DFT results

gaseous Zn(guan)2, guan: N,N'-diisopropyl-2-dimethylamidoguanidinato; PBE0-D3(BJ); molecular dipole moment: 0.14 D; HOMO eigenvalue: -5.69 eV; calculated HOMO/LUMO gap, ΔEH-L: 5.44 eV; ZPE: 1521.5 kJ/mol; standard molar entropy at 298 K: 834 J/(mol K); harmonic wavenumber of the strongest infrared band: 1583 cm-1
gaseous TeH(OH); PBE0-D3(BJ); molecular dipole moment: 1.42 D; HOMO eigenvalue: -6.46 eV; calculated HOMO/LUMO gap, ΔEH-L: 4.57 eV; ZPE: 52.3 kJ/mol; standard molar entropy at 298 K: 272 J/(mol K); harmonic wavenumber of the strongest infrared band: 3883 cm-1
gaseous InMe2(NEt2), name: (diethylamido)dimethylindium; ωB97M-V without VV10//ωB97X-D3(BJ); electric dipole moment: 0.64 D
gaseous SbH2Me, name: dihydrido(methyl)antimony; ωB97M-V without VV10//ωB97X-D3(BJ); electric dipole moment: 0.72 D
gaseous AlEt2Cl; PBE0-D3(BJ); molecular dipole moment: 2.15 D; HOMO eigenvalue: -7.33 eV; calculated HOMO/LUMO gap, ΔEH-L: 6.66 eV; ZPE: 343.1 kJ/mol; standard molar entropy at 298 K: 403 J/(mol K); harmonic wavenumber of the strongest infrared band: 629 cm-1
gaseous triplet NiH(NH2)(PF3)3; ωB97X-D3(BJ) (remark: a species has a lower, rearranged form; a species is a high-lying triplet, not what would really form); electric dipole moment: 1.43 D
gaseous Sn2(NEt2)2(Me)4Cl2, from the crystal with space group C2/c, 4 formula units per primitive cell; rev-vdW-DF2; electric dipole moment: 2.30 D; average Sn-Cl bond distance: 2.505 Å; average Sn-C bond distance: 2.159 Å; average Sn-N bond distance: 2.331 Å
gaseous Ni(CO)3(N2), name: tricarbonyl(dinitrogen)nickel; ωB97M-V without VV10//ωB97X-D3(BJ); electric dipole moment: 1.23 D
gaseous SnMeI2, name: diiodo(methyl)tin; ωB97M-V without VV10//ωB97X-D3(BJ); electric dipole moment: 2.56 D
free pair of neutral zinc and molybdenum atoms, lowest-lying state found, taken as positive with the positive pole at Mo; scalar-relativistic r2SCAN; dipole at 1.3 Å internuclear separation: 4.26 D; dipole at 1.4 Å internuclear separation: 3.95 D; dipole at 1.5 Å internuclear separation: 2.66 D; dipole at 1.6 Å internuclear separation: 2.51 D; dipole at 1.8 Å internuclear separation: 0.38 D; dipole at 2 Å internuclear separation: 0.48 D
free pair of neutral magnesium and argon atoms, lowest-lying state found, taken as positive with the positive pole at Ar; scalar-relativistic r2SCAN; dipole at 0.4 Å internuclear separation: 1.16 D; dipole at 0.45 Å internuclear separation: -0.63 D; dipole at 0.5 Å internuclear separation: -0.20 D; dipole at 0.6 Å internuclear separation: -0.20 D; dipole at 0.7 Å internuclear separation: 2.94 D; dipole at 0.8 Å internuclear separation: 3.38 D
gaseous GaCl3(NCMe), NCMe: acetonitrile; PBE0-D3(BJ); molecular dipole moment: 9.51 D; HOMO eigenvalue: -8.34 eV; calculated HOMO/LUMO gap, ΔEH-L: 7.09 eV; ZPE: 133.7 kJ/mol; standard molar entropy at 298 K: 430 J/(mol K); harmonic wavenumber of the strongest infrared band: 429 cm-1
gaseous Sb(SH)2, name: bis(sulfanyl)antimony; ωB97M-V without VV10//ωB97X-D3(BJ); electric dipole moment: 2.16 D
gaseous IrCp(NH3), name: ammine(cyclopentadienyl)iridium; ωB97M-V without VV10//ωB97X-D3(BJ); electric dipole moment: 4.53 D
gaseous SiHMeCl2, name: dichloro(methyl)silane; ωB97M-V without VV10//ωB97X-D3(BJ); electric dipole moment: 1.97 D
free pair of neutral molybdenum and rhenium atoms, lowest-lying state found, taken as positive with the positive pole at Re; scalar-relativistic r2SCAN; dipole at 1.4 Å internuclear separation: -0.83 D; dipole at 1.5 Å internuclear separation: -0.58 D; dipole at 1.6 Å internuclear separation: -0.73 D; dipole at 1.8 Å internuclear separation: -1.01 D; dipole at 2 Å internuclear separation: -0.72 D